DFT results

Calculations on the strontium ruthenium tin oxide Sr₂RuSnO₆ (No. 87) (under 5 GPa) with optB88-vdW yield a magnetic moment of 0.20 μ_B/atom.
Calculations on BaPbSn2O6 (P4/mmm) with optB88-vdW (remark: doubtful: it includes the strain energy of another functional's geometry) yield a ΔH$_{f}$ of -2.03 eV/atom.
With DFT-PBEsol, we obtain for Ga2Al3As3Sb2 (R3m) an atomic volume of 25.3 A^3/atom.
Calculations on In$_{6}$P$_{5}$As (Cm) with DFT-PBE yield a ΔH$_{f}$ of -0.13 eV/atom.